{"formula": "GdCuSTe", "sg": "R-3m", "xc": "hybrid DFT (HSE06)", "calculated E_gap [eV]": 1.71}
{"formula": "LiBa4Ta3O12", "sg": "Im-3m", "xc": "DFT (r2SCAN)", "calculated E_gap [eV]": 3.37}
{"formula": "Pd5PbGe", "sg": "P4/mmm", "xc": "DFT-PBEsol", "B_0 [GPa]": 163}
{"formula": "ordered Co3Si0.5Ge1.5", "sg": "Cm", "case": "-2.4% uniaxial strain along [001]", "xc": "PET-OMAD-S (machine-learned potential)", "atomic volume [Å³ per atom]": 12.0}
{"formula": "Ta4CoNi", "sg": "Cmme", "xc": "hybrid DFT (HSE06)", "calculated E_gap [eV]": 0.00}
{"formula": "C8H18N2Te4", "sg": "C2/m", "xc": "rVV10", "remark": "without LO-TO splitting", "top zone-centre optical mode [cm-1]": 3014}
{"formula": "NbW3Mo", "sg": "Fmm2", "case": "at 4 GPa", "xc": "DFT (r2SCAN)", "atomic volume [Å³ per atom]": 16.0}
{"formula": "VSn2S6", "sg": "R-3", "xc": "hybrid DFT (HSE06)", "near-Fermi-level density of states (DOS, window half-width ≈ 0.2 eV) [states/eV per atom]": 0.255}
{"formula": "MnPtFe4", "sg": "Cmmm", "xc": "PET-OMat-S (machine-learned potential)", "B_0 [GPa]": 141}
{"formula": "PbCdTe2", "sg": "C2/m", "case": "on the lattice of PbZnTe2", "xc": "hybrid DFT (HSE06)", "calculated E_gap [eV]": 0.67}
{"formula": "AlB4N3P2", "sg": "R3m", "xc": "hybrid DFT (HSE06)", "calculated minimum vertical band gap [eV]": 2.239, "optical transition energy (median) [eV]": 8.610}
{"formula": "ordered Mg0.25Zn0.75Se0.5Te0.5", "sg": "Pmm2", "xc": "DFT-PBEsol", "remark": "doubtful", "⟨ε_∞⟩": 7.546, "long-wavelength refractive index n_∞ averaged over polarisation directions": 2.747}
{"formula": "InAl2B2As5", "sg": "P1", "case": "P1 order with 63% unlike pairs", "xc": "MACE-MPA-0 (machine-learned potential)", "polycrystalline longitudinal elastic wave velocity v_l [km/s]": 4.902, "isotropic aggregate V_S [km/s]": 2.581, "θ_D from elastic constants [K]": 314.6}
{"formula": "YCoGe2", "sg": "Cmcm", "xc": "hybrid DFT (HSE06)", "ΔH_f [eV/atom]": -0.57}
{"formula": "Fe5Al6", "sg": "Immm", "xc": "PET-OMat-S (machine-learned potential)", "ΔH_f [eV/atom]": -0.28}
{"formula": "ordered Hf0.25Zr0.5Ti0.25O2", "sg": "C222", "case": "-3% biaxial strain in the (010) plane", "xc": "hybrid DFT (HSE06)", "calculated minimum vertical band gap [eV]": 4.979}
{"formula": "VNi3AlGa", "sg": "Pmm2", "case": "on the lattice of TaNi3AlGa", "xc": "DFT (LDA)", "near-Fermi-level density of states (DOS, window half-width ≈ 0.2 eV) [states/eV per atom]": 1.039, "highest spin magnetic moment among all atomic sites [μB]": 0.000}
{"formula": "Ge6SSe3Te2", "sg": "P3m1", "case": "+3% biaxial strain in the (0001) plane", "xc": "DFT-PBEsol", "remark": "doubtful: the gap is so narrow that the bands may be inverted", "electron effective mass [mₑ]": 0.17}
{"formula": "Zr2CrAg", "sg": "P4/mmm", "case": "+2% biaxial strain in the (001) plane", "xc": "rSCAN", "calculated E_gap [eV]": 0.00}
{"formula": "ordered In0.25Al0.75P0.25As0.75", "sg": "P3m1", "xc": "DFT-PBEsol", "C33 [GPa]": 143.8, "C44 [GPa]": 28.87, "Voigt-Reuss-Hill Poisson ratio ν_VRH": 0.284, "H_V (empirical estimate) [GPa]": 5.375, "polycrystalline longitudinal elastic wave velocity v_l [km/s]": 5.435, "isotropic aggregate V_S [km/s]": 2.986}
{"formula": "tungsten dibromide dioxide", "sg": "P4/mmm", "xc": "DFT-PBEsol", "ΔH_f [eV/atom]": -1.54, "experimental value": "WO2Br2 (phase not stated): formation enthalpy -170.3 kcal/mol (298 K)"}
{"formula": "PbSnGePAs", "sg": "P1", "xc": "DFT (LDA)", "B_0 [GPa]": 51}
{"formula": "GaB3N2P2", "case": "isolated sheet", "xc": "DFT-PBEsol", "CBM depth below vacuum [eV]": 3.66}
{"formula": "Sr2Ir", "sg": "I4/mcm", "xc": "PET-OMAD-S (machine-learned potential)", "G_H [GPa]": 24.36, "Hill-averaged Young's modulus [GPa]": 61.58, "relative energy vs. the Fm-3m polymorph [meV per atom]": -42.19, "Voigt-Reuss-Hill Poisson ratio ν_VRH": 0.264, "polycrystalline longitudinal elastic wave velocity v_l [km/s]": 3.264, "isotropic aggregate V_S [km/s]": 1.848}